{"formula": "Ti-Co-Pt-Zn compound TiCoPtZn", "sg": "F-43m", "xc": "r2SCAN meta-GGA", "magnetic moment [Bohr magnetons per atom]": 0.00}
{"formula": "Fe3V2W(PO4)6", "sg": "R3", "xc": "r²SCAN+U shifted to the HSE06 gap", "static index of refraction (electronic only)": 1.90, "ion-clamped dielectric constant": 3.60, "real part of the complex refractive index at 589 nm": 1.52, "optical anisotropy Δn in the long-wavelength limit": 0.182, "birefringence Δn at 589 nm": 0.618, "E_onset (direct absorption, α = 1/μm) [eV]": 1.62}
{"formula": "Sn2AsS", "sg": "R-3m", "xc": "r2SCAN meta-GGA", "average QTAIM charge of Sn [e]": 0.92, "average QTAIM charge of As [e]": -0.85, "average QTAIM charge of S [e]": -0.98}
{"formula": "K4NpO2(SO4)2Cl", "sg": "P2/c", "xc": "r²SCAN+U", "shortest S–O distance [Å]": 1.46, "shortest Np–O distance [Å]": 1.83, "shortest K–O distance [Å]": 2.68, "shortest K–Cl distance [Å]": 3.13}
{"formula": "GaMo4Te4Se4", "sg": "F-43m", "xc": "r2SCAN meta-GGA", "on-site magnetic moment m_Mo [μ_B]": 0.19}
{"formula": "Zr-Ti-Ga compound ZrTi5Ga3", "sg": "P63/mcm", "xc": "r2SCAN meta-GGA", "average QTAIM charge of Zr [e]": 0.76, "average QTAIM charge of Ti [e]": 0.86, "average QTAIM charge of Ga [e]": -1.68}
{"formula": "Ni-Pt compound NiPt", "sg": "I41/amd", "xc": "r2SCAN meta-GGA", "R at λ = 450 nm [%]": 64, "R at λ = 550 nm [%]": 71, "R at λ = 633 nm [%]": 73, "R at λ = 650 nm [%]": 73}
{"formula": "MgIn2Se2S2", "sg": "R-3m", "xc": "r²SCAN+rVV10", "elastic constant C11 [GPa]": 79.0, "elastic constant C12 [GPa]": 32.5, "elastic constant C13 [GPa]": 14.9, "elastic constant C33 [GPa]": 48.8, "elastic constant C44 [GPa]": 10.2, "elastic constant C14 [GPa]": -2.9}
{"formula": "C4H10CaN8O6", "sg": "P-1", "xc": "r²SCAN+rVV10", "calculated direct gap E_g^dir [eV]": 1.96}
{"formula": "lanthanum rhodium platinum germanide La2Rh4PtGe3", "sg": "P-4m2", "xc": "r2SCAN meta-GGA", "real part of the dielectric function at 633 nm": -3.5, "imaginary permittivity ε″ at 633 nm": 18}
{"formula": "barium platinum germanide BaPtGe2", "sg": "Cmcm", "xc": "r2SCAN meta-GGA", "elastic constant C44 [GPa]": 38.8, "elastic constant C55 [GPa]": 32.6, "elastic constant C66 [GPa]": 44.2}
{"formula": "V-Ni-Pd compound VNi4Pd", "sg": "F-43m", "xc": "r2SCAN meta-GGA", "on-site magnetic moment m_V [μ_B]": -0.56, "on-site magnetic moment m_Ni [μ_B]": 0.39, "on-site magnetic moment m_Pd [μ_B]": 0.04}
{"formula": "AuZn6Ga", "sg": "P-1", "xc": "r2SCAN meta-GGA", "ρλ product along the least favorable axis [×10⁻¹⁶ Ω m²]": 11.5}
{"formula": "Y-Rh-Zn compound Y2Rh3Zn", "sg": "R-3m", "xc": "r2SCAN meta-GGA", "plasma frequency [eV]": 4.15, "rms band velocity at the Fermi level [×10⁵ m/s]": 4.36, "ρ_0λ product [×10⁻¹⁶ Ω m²]": 13.7, "lowest Drude plasma frequency [eV]": 3.89, "plasma frequency along the direction where it is highest [eV]": 4.62, "product of bulk resistivity and mean free path (ρ_0λ) along the optimal axis [×10⁻¹⁶ Ω m²]": 11.8}
{"formula": "yttrium nickel iridium phosphide Y2NiIr4P3", "sg": "P-4m2", "xc": "r2SCAN meta-GGA", "magnetic moment [Bohr magnetons per atom]": 0.00}
{"formula": "tetragonal Ruddlesden–Popper La4Ni3O10", "xc": "r²SCAN+U", "plasma frequency [eV]": 2.30, "rms band velocity at the Fermi level [×10⁵ m/s]": 4.89, "ρ_0λ product [×10⁻¹⁶ Ω m²]": 52.5, "lowest Drude plasma frequency [eV]": 0.41, "plasma frequency along the direction where it is highest [eV]": 2.81, "product of bulk resistivity and mean free path (ρ_0λ) along the optimal axis [×10⁻¹⁶ Ω m²]": 36.1}
{"formula": "CdSnBi2", "sg": "Fm-3m", "xc": "r²SCAN+rVV10", "Cd 4d partial density of states at the Fermi level per eV per Cd atom": 0.007, "Sn 5s partial density of states at the Fermi level per eV per Sn atom": 0.068, "Sn 5p partial density of states at the Fermi level per eV per Sn atom": 0.32, "Bi 6s partial density of states at the Fermi level per eV per Bi atom": 0.020, "Bi 6p partial density of states at the Fermi level per eV per Bi atom": 0.59}
{"formula": "C12H8Cl3NO2S", "sg": "P-1", "xc": "r²SCAN+rVV10", "per-atom electron population of the occupied N(2p) states": 3.8, "band center ε_2p − E_VBM of occupied N states [eV]": -5.62, "per-atom electron population of the occupied S(3p) states": 1.5, "band center ε_3p − E_VBM of occupied S states [eV]": -7.81, "per-atom electron population of the occupied Cl(3p) states": 5.1, "band center ε_3p − E_VBM of occupied Cl states [eV]": -3.24}
{"formula": "strontium scandium germanide SrScGe", "sg": "P4/nmm", "xc": "r2SCAN meta-GGA", "normalized volume derivative of the magnetic moment, (V/M)(dM/dV)": 0.21, "incompressibility K [GPa]": 45.1}
{"formula": "potassium manganese tin chloride KMnSn2Cl8", "sg": "P-1", "xc": "r²SCAN+U+rVV10 shifted to the HSE06 gap", "n(589 nm) at 20° from the a axis": 1.87, "refractive index at 35° from [001] at a wavelength of 589 nm": 2.02, "RI at 589 nm (vibration direction 20° from b)": 2.30}
{"formula": "yttrium cobalt hydride YCo3H2", "sg": "R-3m", "xc": "r2SCAN meta-GGA", "DOS at the Fermi level [per eV per atom]": 0.27}
{"formula": "V-Mn-Co compound VMn2Co", "sg": "P4/mmm", "xc": "r2SCAN meta-GGA", "DOS at the Fermi level [per eV per atom]": 0.53}
{"formula": "AuAsTeO6", "sg": "P-31c", "xc": "r2SCAN meta-GGA", "EFG V_zz (O) [×10²¹ V/m²]": -12.7, "(V_xx − V_yy)/V_zz at the O site": 0.72, "magnitude of C_Q(O) [MHz]": 7.89, "highest nuclear quadrupole resonance frequency of oxygen [MHz]": 2.19}
{"formula": "barium lanthanum manganese oxide BaLa2Mn2O7", "sg": "I4/mmm", "xc": "r²SCAN+U", "elastic constant C11 [GPa]": 244, "elastic constant C12 [GPa]": 95.8, "elastic constant C13 [GPa]": 119, "elastic constant C33 [GPa]": 229, "elastic constant C44 [GPa]": 86.8, "elastic constant C66 [GPa]": 83.8}